low-density non-crystalline InGaZnO<sub>4</sub> (mass density 5.24 g/cm³), In atom (with a share of the trapped electrons; neighbours O at 2.07, 2.11 and 2.12 Å; nearest metal In at 2.77 Å; 1.46 Å from the defect) at an O vacancy (charge 0; the missing O was bonded to 3 In and 1 Zn; nearest metals In at 1.5 Å, In at 2.0 Å, Zn at 2.8 Å, In at 2.8 Å and In at 3.3 Å) by LAK on r²SCAN geometries (remark: such values missed their lab check, which had only other elements; a learned potential made the glass) -> quadrupole coupling C_Q of ¹¹⁵In 248 MHz, field-gradient asymmetry η 0.37